Compound & Symmetry & Case & Method & Remark & ω_max(Γ) [cm⁻¹] \\
\hline
monoclinic SnSi5Ge6 & C2 & - & GFN1-xTB (tight binding) & without LO-TO splitting & 343 \\
SnTiS2Se2 & P3m1 & -0.5% biaxial strain in the (0001) plane & rVV10 & without LO-TO splitting & 319 \\